Simulation summary

compound	space group	functional	remark	formation energy [eV atom⁻¹]
trigonal Ti3Se4Te2	P-3m1, #164	PBE+D3(BJ)	-	-0.98
Na2BaSnO4	P-6m2	MACE-MPA-0 (machine-learned potential)	-	-1.78
monoclinic Ni4HfSrSi4	C2/m, #12	DFT-PBEsol	-	-0.68
V2MoRu3Si3	Amm2	DFT (r2SCAN)	-	-0.45
cubic TiCs4Se4	P-43m, #215	DFT (LDA)	-	-1.23
orthorhombic CdMg4O5	Immm, #71	DFT-PBE	doubtful: the cell isn't fully relaxed	-2.28
YInN2	Cmmm	PET-OMAD-S (machine-learned potential)	-	-0.86
tetragonal Ta2Fe2BaO9	I4/mmm, #139	PBE+U	-	-2.78